PtNi$_2$Cu$_4$ in R3m by EAM (force field) => shear modulus (Hill average) 54.81 GPa, Young's modulus (Hill average) 145.5 GPa, elastic constant C11 235.5 GPa, elastic constant C12 106.5 GPa, elastic constant C13 81.28 GPa, elastic constant C33 254.5 GPa
Ti$_2$AgAl$_3$ in Cmmm by EAM (force field) (remark: doubtful: it relaxed to a cell whose proportions differ from the given one's by over 8%) => shear modulus (Hill average) 20.73 GPa, Young's modulus (Hill average) 56.58 GPa, Poisson's ratio (Hill average) 0.364, longitudinal speed of sound in a polycrystal 4.635 km/s, transverse speed of sound in a polycrystal 2.141 km/s, elastic Debye temperature 277.1 K
Zr$_4$CoPt in P4/mcc by PET-OMat-S (machine-learned potential) => shear modulus (Hill average) 29.54 GPa, Young's modulus (Hill average) 81.87 GPa, elastic constant C11 172.5 GPa, elastic constant C12 134.0 GPa, elastic constant C13 72.17 GPa, elastic constant C33 179.3 GPa
Ba$_6$FeCoC$_8$ in P$\bar{1}$ by PET-OMat-S (machine-learned potential) => shear modulus (Hill average) 16.05 GPa, Young's modulus (Hill average) 42.21 GPa, highest zone-centre vibration of the computed cell 1614 cm⁻¹, energy of mixing from Ba3CoC4 and Ba3FeC4 in the C2/m structure 0.773 meV/atom, Poisson's ratio (Hill average) 0.315, longitudinal speed of sound in a polycrystal 3.453 km/s